Pt3Ga in Pm-3m, in the unit cell of Pt3Sn by hybrid DFT (HSE06) (remark: without LO-TO splitting) → highest phonon wavenumber at q = 0 (without LO–TO splitting) 158 cm^-1
CsRbTe in F-43m by hybrid DFT (HSE06) → bulk modulus B 11 GPa